[PBEsol+DMFT] PbMnBr4 (P2/m), sheet, 1 layer: calculated E_g = 3.7 eV
[SCAN+rVV10] orthorhombic NiSbAs (Pmn21), (100) slab, 9.3 Å film (remark: doubtful: it includes the strain energy of another functional's geometry): surface energy per unit area = 1.2 J m⁻²
[r2SCAN+D3(BJ)] R-Nb2O5 (C2/m), (010) surface, 5.7 Å film: IP = 6.7 eV; vs lab value: Nb2O5 (phase not stated): ionisation energy 7.79 eV
[optB88-vdW] LaPdGa (P-62m), (10-10) surface, 18.6 Å film: electron work function = 2.7 eV
[HSE06] triclinic Co2CuAs2O8 (P-1) (remark: doubtful): calculated width of the largest electronic gap close to E_F = 2.810 eV
[PBEsol] rhombohedral GaCr2C (R-3m), (11-20) slab, 4.3 Å film: electron work function = 4.2 eV
[HSE06] trigonal InAuNi2Sb (P3m1), neutral Sb vacancy, 45-atom cell, from the pure elements (remark: doubtful: it includes the strain energy of another functional's geometry): ΔE_f = 2.7 eV
[SCAN] Pm2O3 (P-3m1), neutral Li interstitial, 30-atom cell, Pm-rich (remark: doubtful: it includes the strain energy of another functional's geometry): ΔE_f = 1.9 eV
[r2SCAN+D3(BJ)-ATM] B1 ScS: DOS within ~0.4 eV of E_F = 0.535 states/eV per atom
[r2SCAN+rVV10] SrPb3Te4 (Cmmm), neutral Sr vacancy, 32-atom cell, from the pure elements (remark: doubtful: it includes the strain energy of another functional's geometry): ΔE_f = 5.8 eV
[r2SCAN] hexagonal AuEuAs (P63/mmc), (11-20) slab, 6.6 Å film: electron work function = 3.8 eV
[LDA] Cu4ZnAl (C2/m): DOS within ~0.2 eV of E_F = 0.261 states/eV per atom